Computed values

Crystal & Symmetry & Case & Theory & Remark & Result \\
\hline
RhPb$_{2}$ & I4/mcm & on the lattice of RhSn2 & DFT-PBEsol & - & density of states within about 0.2 eV of the Fermi energy 0.445 states/eV per atom \\
Sc$_{2}$Pd$_{2}$HgAu & Amm2 & - & DFT (r2SCAN) & - & density of states within about 0.2 eV of the Fermi energy 0.433 states/eV per atom \\
YPdAgGe$_{2}$ & I$\bar{4}$m2 & - & PBEsol+SOC & - & density of states within about 0.2 eV of the Fermi energy 0.331 states/eV per atom \\
Cr$_{5}$Pt & Cmmm & - & r2SCAN+SOC & doubtful & density of states within about 0.2 eV of the Fermi energy 0.421 states/eV per atom; max. atomic spin moment m$_{s}$ 3.174 μB; largest single-atom μ$_{orb}$ (magnitude) 0.041 μB \\
Mn$_{2}$Fe$_{2}$PdPt & P2/m & on the lattice of Mn2Fe2PdNi & DFT-PBEsol & doubtful & density of states within about 0.2 eV of the Fermi energy 1.067 states/eV per atom; degree of spin polarisation around E$_{F}$ -1.48 %; max. atomic spin moment m$_{s}$ 0.895 μB \\
MoSi2-type Au$_{2}$Al & - & -0.5% biaxial strain in the (001) plane & rSCAN & - & density of states within about 0.2 eV of the Fermi energy 0.222 states/eV per atom; mean carrier speed at the Fermi energy 12.30 10⁵ m/s \\
Hf$_{3}$S$_{2}$Se$_{3}$Te & P3m1 & -2.4% biaxial strain in the (0001) plane, other dimensions held & optB88-vdW & - & density of states within about 0.2 eV of the Fermi energy 0.178 states/eV per atom \\
CoSi & Immm & +1.12% shear strain between [010] and [001] & HISS & - & density of states within about 0.2 eV of the Fermi energy 0.154 states/eV per atom; mean carrier speed at the Fermi energy 6.153 10⁵ m/s; ΔE vs. the undeformed cell 0.676 meV atom⁻¹; tangential stress 1.766 GPa \\